formula; space group; system; theory; remark; result
Y7Au2Te2; Imm2; Al substituting for Au, 1 in 6; DFT (PBEsol); -; substitution energy E_sub 1.14 eV
In3Ga5P5As3; Pmm2; -; r2SCAN meta-GGA; -; "lattice parameter a 4.016 Å; cell parameter along the b axis 4.022 Å; unit-cell edge length c 22.93 Å"
Ag2Cu7; R-3; (11-20) surface, 9.1 Å film; DFT-LDA; doubtful: it includes the strain energy of another functional's geometry; surface energy 1.63 J/m2
Al2CaTe4; I422; (100) slab, 8.0 Å slab; sX-LDA; -; calculated electronic band gap 2.31 eV
Zr2AuGe2; P4/mbm; (100) surface, 3.4 Å film; HISS; doubtful: it includes the strain energy of another functional's geometry; surface energy 1.59 J/m2
Bi2Sn2Au3; C2/m; (110) slab, 8.1 Å slab; r2SCAN+SOC; -; WF 4.07 eV
Ir2HfY; P4/mmm; (110) slab, 9.1 Å slab; HSE06 hybrid DFT; -; WF 3.93 eV
Ca2GeP2; Cmc21; (100) surface, 7.6 Å film; r2SCAN+D3(BJ); -; ionization potential (IP) 3.32 eV